{"compound": "Sr2(AsO4)Br", "space_group": "Pbcm", "method": "r2SCAN meta-GGA", "nearest-neighbour As–O distance [Å]": 1.69, "nearest-neighbour Sr–O distance [Å]": 2.55, "nearest-neighbour Sr–Br distance [Å]": 3.12}
{"compound": "RhPtCu", "space_group": "P3m1", "method": "r2SCAN meta-GGA", "nearest-neighbour Rh–Cu distance [Å]": 2.62, "shortest Rh–Rh distance [Å]": 2.65, "nearest-neighbour Pt–Cu distance [Å]": 2.66}
{"compound": "GeTaF7", "space_group": "P2_1/m", "method": "r²SCAN+rVV10", "nearest-neighbour Ta–F distance [Å]": 1.87, "nearest-neighbour Ge–F distance [Å]": 1.92}
{"compound": "CsIO4", "space_group": "Pnma", "method": "r2SCAN meta-GGA", "nearest-neighbour I–O distance [Å]": 1.77, "nearest-neighbour Cs–O distance [Å]": 3.08}
{"compound": "HgBrF5", "space_group": "C2/c", "method": "r²SCAN+rVV10", "nearest-neighbour Br–F distance [Å]": 1.89, "nearest-neighbour Hg–F distance [Å]": 2.12}
{"compound": "BaZrGe3O9", "space_group": "P-6c2", "method": "r2SCAN meta-GGA", "nearest-neighbour Ge–O distance [Å]": 1.73, "nearest-neighbour Zr–O distance [Å]": 2.09, "nearest-neighbour Ba–O distance [Å]": 2.81}
{"compound": "Y2C2Se", "space_group": "C2/c", "method": "r2SCAN meta-GGA", "shortest C–C distance [Å]": 1.31, "nearest-neighbour Y–C distance [Å]": 2.30, "nearest-neighbour Y–Se distance [Å]": 2.94}
{"compound": "AgAlP2O7", "space_group": "P2_1/c", "method": "r2SCAN meta-GGA", "nearest-neighbour P–O distance [Å]": 1.50, "nearest-neighbour Al–O distance [Å]": 1.86, "nearest-neighbour Ag–O distance [Å]": 2.38}